Computed values

Ga<sub>2</sub>CoSe<sub>4</sub> [I-42m, tetragonal], biaxially strained by -0.75% in the (001) plane
functional: PBEsol
magnetic moment: 0.0 μB/atom

RuLiCl<sub>6</sub> [P-1, triclinic]
functional: r2SCAN
magnetic moment: 0.0 μB/atom

Fe<sub>2</sub>YGeSi [I4mm, tetragonal]
functional: r2SCAN
remark: doubtful: it relaxed to a cell whose proportions differ from the given one's by over 8%
magnetic moment: 1.0 μB/atom

SnCoAg<sub>2</sub>S<sub>4</sub> [I-42m, tetragonal]
functional: PBEsol+U
magnetic moment: 0.0 μB/atom

MnO [R3m], on the lattice of CoO
functional: PBEsol
magnetic moment: 0.0 μB/atom

B2 CoSi, biaxially strained by -1.5% in the (001) plane
functional: PBEsol
magnetic moment: 0.2 μB/atom

Mn2PtGe [P4/mmm], -2.4% uniaxial strain along [100]
functional: WC
magnetic moment: 1.6 μB/atom

FeSn [Cmmm]
functional: BEEF-vdW
magnetic moment: 1.0 μB/atom

VZrP [P-62m, hexagonal]
functional: AM05
magnetic moment: 0.3 μB/atom

ErPtBi [F-43m]
functional: PBEsol+SOC
magnetic moment: 0.9 μB/atom

CrIr3 [P2/m]
functional: r2SCAN
remark: not the ground state
magnetic moment: 0.0 μB/atom

paramontroseite VO<sub>2</sub>
functional: r2SCAN+rVV10
magnetic moment: 0.3 μB/atom